[r2SCAN with HSE06 band edges] K3Cd2SbO6 (space group C2/m), K(Cd) defect, defect formation energy minimized over growth conditions (remark: further charges may be stable): energy of defect formation with the Fermi level at the gap centre = 0.73 eV
[r2SCAN with HSE06 band edges] Ba3(BO3)P (space group P63/mmc), S(P) defect, defect formation energy minimized over growth conditions (remark: further charges may be stable): energy of defect formation with the Fermi level at the gap centre = -0.01 eV
[r2SCAN+rVV10 with HSE06 band edges] Ba3Sr3Sb2N2 (space group P63/mmc), H(i) defect, defect formation energy minimized over growth conditions: energy of defect formation with the Fermi level at the gap centre = 0.17 eV
[r2SCAN with HSE06 band edges] chalcopyrite InGaP2, Mn(Ga) defect, defect formation energy minimized over growth conditions (remark: further charges may be stable): energy of defect formation with the Fermi level at the gap centre = 0.64 eV
[r2SCAN with HSE06 band edges] Al2Mo3O12 (space group Pbcn), Nb(Mo) defect, 8d (0.15, 0.1, 0.38), at the defect's most favourable chemical potentials: energy of defect formation with the Fermi level at the gap centre = 1.64 eV
[r2SCAN with HSE06 band edges] Hf2ON2 (space group I4/mmm), N(O) defect, defect formation energy minimized over growth conditions: energy of defect formation with the Fermi level at the gap centre = 1.57 eV
[r2SCAN+rVV10 with HSE06 band edges] Hg(NO3)(OH) (space group P21/c), V(H) defect, at the chemical potentials of the host's decomposition phases: energy of defect formation with the Fermi level at the gap centre = 1.02 eV
[r2SCAN with HSE06 band edges] Li2Ti6O13 (space group C2/m), Ti(Li) defect, defect formation energy minimized over growth conditions: energy of defect formation with the Fermi level at the gap centre = -1.65 eV
[r2SCAN with HSE06 band edges] AgCuHgSiS4 (space group I-4), Mn on Cu's site, in the growth that favours it most (remark: further charges may be stable): energy of defect formation with the Fermi level at the gap centre = 0.16 eV
[r2SCAN with HSE06 band edges] Zn2SeS (space group P3m1), Gd on Zn's site, site 1a at 0 0 0, in the growth that favours it most: energy of defect formation with the Fermi level at the gap centre = 0.88 eV
[r2SCAN with HSE06 band edges] Mg2GeSiN4 (space group Pmn21), Al(Ge) defect, defect formation energy minimized over growth conditions (remark: further charges may be stable): energy of defect formation with the Fermi level at the gap centre = 0.40 eV
[r2SCAN with HSE06 band edges] Ba2SrTeO6 (space group R-3), La(Ba) defect, defect formation energy minimized over growth conditions: energy of defect formation with the Fermi level at the gap centre = 0.63 eV
[r2SCAN with HSE06 band edges] Th2O(PO4)2 (space group Cmce), Gd(Th) defect, defect formation energy minimized over growth conditions: energy of defect formation with the Fermi level at the gap centre = 0.29 eV
[r2SCAN with HSE06 band edges] Sr3Al3Ge2SbO14 (space group P321), W(Sb) defect, defect formation energy minimized over growth conditions: energy of defect formation with the Fermi level at the gap centre = -0.14 eV
[r2SCAN with HSE06 band edges] Na3Ag3W2O6F6 (space group R-3), O(F) defect, at the chemical potentials of the host's decomposition phases (remark: further charges may be stable): energy of defect formation with the Fermi level at the gap centre = 0.44 eV
[r2SCAN with HSE06 band edges] BiCuOSe (space group P4/nmm), F(O) defect, defect formation energy minimized over growth conditions: energy of defect formation with the Fermi level at the gap centre = 0.75 eV
[r2SCAN with HSE06 band edges] Zn2TaN3 (space group Cmc21), W(Ta) defect, at the chemical potentials of the host's decomposition phases: energy of defect formation with the Fermi level at the gap centre = 0.27 eV
[r2SCAN with HSE06 band edges] Ba2GaNbO6 (space group Fm-3m), La(Ba) defect, defect formation energy minimized over growth conditions (remark: further charges may be stable): energy of defect formation with the Fermi level at the gap centre = -0.71 eV
[r2SCAN with HSE06 band edges] TaON (space group C2/m), Ta(i) defect, defect formation energy minimized over growth conditions: energy of defect formation with the Fermi level at the gap centre = -0.46 eV
[r2SCAN with HSE06 band edges] Hf3TiO8 (space group P-1), Al on Hf's site, site 2i at 0.22 0.29 0.48, in the growth that favours it most: energy of defect formation with the Fermi level at the gap centre = 1.14 eV
[r2SCAN with HSE06 band edges] K4B10O15(OH)4 (space group C2/c), V(H) defect, 8f position, fractional coordinates 0.17, 0.09, 0.85, synthesis conditions most favouring the defect: energy of defect formation with the Fermi level at the gap centre = 0.54 eV
[r2SCAN with HSE06 band edges] BaCu2O2 (space group I41/amd), Mg on Cu's site, in the growth that favours it most (remark: further charges may be stable): energy of defect formation with the Fermi level at the gap centre = 2.21 eV
[r2SCAN with HSE06 band edges] BaZrN2 (space group P4/nmm), interstitial Zr, in the growth that favours it most (remark: further charges may be stable): energy of defect formation with the Fermi level at the gap centre = 0.17 eV
[r2SCAN with HSE06 band edges] La2TiO5 (space group Pnma), Mn on Ti's site, in the growth that favours it most (remark: further charges may be stable): energy of defect formation with the Fermi level at the gap centre = 0.59 eV
[r2SCAN with HSE06 band edges] wadsleyite (Mg2SiO4), P(Si) defect, defect formation energy minimized over growth conditions: energy of defect formation with the Fermi level at the gap centre = 0.69 eV
[r2SCAN with HSE06 band edges] NASICON-type NaHf2(AsO4)3, Al(Hf) defect, defect formation energy minimized over growth conditions (remark: further charges may be stable): energy of defect formation with the Fermi level at the gap centre = 0.55 eV
[r2SCAN with HSE06 band edges] BaTeO3 (space group P21/m), Ba(i) defect, defect formation energy minimized over growth conditions (remark: further charges may be stable): energy of defect formation with the Fermi level at the gap centre = 2.49 eV
[r2SCAN+rVV10 with HSE06 band edges] Cs3Bi2Br9 (space group P-3m1), Gd(Bi) defect, defect formation energy minimized over growth conditions (remark: further charges may be stable): energy of defect formation with the Fermi level at the gap centre = 0.12 eV
[r2SCAN with HSE06 band edges] Ca2LaNbO6 (space group R3), La(Nb) defect, defect formation energy minimized over growth conditions (remark: further charges may be stable): energy of defect formation with the Fermi level at the gap centre = 0.50 eV
[r2SCAN with HSE06 band edges] 6H-perovskite Ba3MgSb2O9, La(Ba) defect, 2b site (0, 0, 0.25), under growth conditions most favorable to the defect: energy of defect formation with the Fermi level at the gap centre = 0.39 eV
[r2SCAN with HSE06 band edges] Ca(OH)Cl (space group P63mc), O(Cl) defect, defect formation energy minimized over growth conditions: energy of defect formation with the Fermi level at the gap centre = 0.81 eV
[r2SCAN with HSE06 band edges] Zr3O3N2 (space group Cm), F(O) defect, 2a (0.9, 0, 0.55), allowed μi giving the lowest defect ΔHf (remark: further charges may be stable): energy of defect formation with the Fermi level at the gap centre = -0.29 eV